At the r2SCAN level, BaLa$_{2}$MnS$_{5}$ (space group No. 140) shows a total magnetic moment per atom of 0.00 Bohr magnetons per atom.
At the r2SCAN level, Cu$_{2}$HgNd$_{2}$ (space group No. 127) shows a modulus of elasticity in shear of 19 GPa and a modulus of elasticity in tension of 52 GPa.
According to AMSET (r²SCAN's bands fitted to HSE06's, with spin-orbit coupling), Ba5Ce4ZrO15 (space group C2/m) has a ratio of POP to total scattering rate for holes in the pristine crystal at T = 300 K of 99 %, an AMSET p-type PF_best/PF_worst at 300 K and the optimal doping for the best axis of 5.8, a maximum p-type power factor along the best axis at 300 K from AMSET of 8.3 μW/(cm K²), an electrical conductivity σ computed with AMSET for 10¹⁹ cm⁻³ hole doping at 300 K of 6 S/cm and a hole drift mobility μ computed using AMSET at a carrier density of 10¹⁹ cm⁻³ and 300 K of 4 cm² V⁻¹ s⁻¹.
At the r2SCAN level, Ba2NF (space group R-3m) shows a total magnetic moment per atom of 0.00 Bohr magnetons per atom.